Crystal & System & Functional & Remark & Calculated minimum direct energy gap [eV] \\
\hline
ZrSSe & freestanding sheet, bilayer, parallel stacking, Se over Se & PBE & - & 1.052 \\
ordered In0.5Ga0.5Se0.5Te0.5 & freestanding sheet, two monolayers in the same orientation, selenium above tellurium & HSE06@PBE & - & 0.709 \\
ordered In0.5Ga0.5Se & freestanding sheet, 180°-twisted bilayer, Se-on-Se stacking & GLLB-SC & - & 2.149 \\
germanium(II) selenide & freestanding sheet, 2L, θ = 180°, Ge-over-hollow registry & LDA & - & 1.652 \\
gallium monotelluride & freestanding sheet, 2L, θ = 0°, Te-over-hollow registry & LDA & - & 1.164 \\
GeSc2Se2Te2 & sheet & LDA (VWN) & - & 0.613 \\
tungsten(IV) oxide & freestanding sheet, 2L, θ = 180°, O-over-hollow registry & PBE0@PBE & - & 3.109 \\
tungsten(IV) telluride & freestanding sheet, bilayer, parallel stacking, Te over Te & HSE06@PBE & - & 1.517 \\
indium(II) sulfide & freestanding sheet, bilayer, parallel stacking, S over S & PBE+D3(BJ) & - & 1.628 \\
BiSbTe3 & freestanding sheet, double layer, interlayer rotation 180°, Te at the Sb top site & HSE06 & - & 0.818 \\
WSeTe & sheet, two layers, turned 180°, Te over W & PW91 & - & 0.964 \\
ordered In0.5Ga0.5S & freestanding sheet, 2L, θ = 0°, S-over-hollow registry & HSE06@PBE & - & 2.317 \\
CdCl2 & sheet, two layers, turned 180°, Cl over a deeper Cl & LDA & - & 3.471 \\
titanium disulphide & freestanding sheet, double layer, interlayer rotation 180°, S at the Ti top site & SCAN & doubtful: the gap is so narrow that the bands may be crossed or inverted & 0.558 \\
anhydrous magnesium chloride & freestanding sheet, two monolayers in the same orientation, chlorine above magnesium & PBE+D3(BJ) & - & 5.948 \\
WS2 & sheet, two layers, parallel, S over W & rev-vdW-DF2 & - & 1.831 \\